Simulation summary

Calculations on a (110) film of Li2CdSb (roughly 7 Å in thickness, outermost Cd sites occupied by Zn) with r2SCAN yield a density of electronic states g(E) within roughly 0.2 eV on either side of the Fermi level of 0.250 states/eV per atom. With PBEsol, we obtain for the (111) surface of Sc6Sn2N (Fm-3m) (20.5 Å film) a density of electronic states g(E) within roughly 0.2 eV on either side of the Fermi level of 1.143 states/eV per atom.